{"compound": "GaN(0001), with three F for every four top Ga atoms", "system": "ligand transfer F* + TiCl4 → Cl* + TiFCl3, which hands Cl to a top Ga atom (originally bonded to 3 N and 3 F), 1.40 nm² cell", "method": "r2SCAN+rVV10", "remark": "other bonds change too; the polar slab has an unscreened field; the saddle may be that of another motion", "Cl-Ga separation at the saddle point (bond formed in the reaction) [Å]": 2.37, "Ti-F separation at the saddle point (bond formed in the reaction) [Å]": 2.02, "r(Ti-Cl) at the TS, bond broken [Å]": 2.98, "F-Ga distance at the transition state, a bond that the reaction breaks, shorter of two [Å]": 1.88, "F-Ga distance at the transition state, a bond that the reaction breaks, longer of two [Å]": 3.44, "lower bound on ν‡, the imaginary frequency at the saddle point [1/cm]": 46}